Calculated properties

CuZn2GaTe4 (space group I-42m) was studied in vdW-DF-cx, where its formation energy equals -0.2 eV per atom.